Calculated properties

| crystal | space group | method | K0 [GPa] | measured |
|---|---|---|---|---|
| Ti4TaN5 | I4/m | r2SCAN meta-GGA | 307 | - |
| Al2GeO5 | C2/c | r2SCAN meta-GGA | 236 | - |
| Y5Ni2Au3Pb5 | Imm2 | r2SCAN meta-GGA | 80 | - |
| Ca2PbY2O4(BO3)2 | P21/c | r2SCAN meta-GGA | 119 | - |
| Na2BaHgTe2 | P-3m1 | r2SCAN+rVV10 | 27 | - |
| KNi2AlO6 | P63/m | r2SCAN+U | 76 | - |
| CuInTe2 | Pmc21 | r2SCAN+rVV10 | 52 | CuInTe2 (chalcopyrite, I-42d): bulk modulus = 45.4 GPa |
| In2Al3P5 | Cmc21 | r2SCAN meta-GGA | 81 | - |
| Ir2Ga2Ge | Pbcn | r2SCAN meta-GGA | 183 | - |
| ScCoGa | Pnma | r2SCAN meta-GGA | 104 | - |
| Sc2Hf4GeSe12 | C2/m | r2SCAN meta-GGA | 36 | - |
| RbTa3Mo6Si18N36 | Amm2 | r2SCAN meta-GGA | 76 | - |
| TaCo3 | P63/mmc | r2SCAN meta-GGA | 211 | - |
| LaReO4(CO3) | P21 | r2SCAN+rVV10 | 57 | - |
| Hf2TeO7 | P21/c | r2SCAN meta-GGA | 138 | - |
| FeCoGaGe | F-43m | r2SCAN meta-GGA | 149 | - |
| ordered Sn0.1Ge0.9 | I-4 | r2SCAN+rVV10 | 70 | - |
| Sc3Mn3Al7Si5 | P63/mmc | r2SCAN meta-GGA | 126 | - |
| Ni4Ga3Sn2 | I4/mmm | GGA-PBEsol | 86 | - |
| Mg7NiO8 | P4/mmm | r2SCAN+U | 171 | - |
| SrAu2SnS4 | C2221 | r2SCAN meta-GGA | 34 | - |
| TaNi5PtTe2 | C2/m | r2SCAN meta-GGA | 112 | - |
| Cs2La2Ti3O10 | I4/mmm | r2SCAN+U+rVV10 | 87 | - |
| Ba3Sn2As4 | P21/c | r2SCAN+rVV10 | 40 | - |